Calculated properties

| Crystal | Method | Breaking B-H bond distance at the TS [angstrom] | Imaginary frequency of the transition state (magnitude, rigid slab) [cm⁻¹] | q_ads(TS), net Bader charge [e] | ZPE correction to the forward barrier [eV] |
|---|---|---|---|---|---|
| dissociation of adsorbed BH₂Cl into adsorbed BHCl and H on Mo(110) | rev-vdW-DF2 | 1.73 | 532 | -0.88 | -0.11 |